Calculated properties

F27 S1 Sr8 Zn6 in P6̄ was studied in r2SCAN meta-GGA, where its maximum spin magnetic moment on a single atom equals 0.591 μ_B.
Ag1 Ba3 S6 U1 in R3̄c was studied in HSE06 hybrid DFT, where its maximum spin magnetic moment on a single atom equals 1.231 μ_B.
Within HSE06 hybrid DFT, a W dopant on a Nb site in Li1 Nb1 O6 Sc2 in R3 (1-in-4 replacement) (remark: doubtful: differences from other cells or methods may come from unequal k-meshes, smearings or other settings) is found to have a maximum spin magnetic moment on a single atom of 0.445 μ_B.
An atomically thin sheet of Cl4 Ge1 Mn1 in C2/m (layer number N = 1) was studied in r2SCAN+rVV10, where its maximum spin magnetic moment on a single atom equals 4.566 μ_B.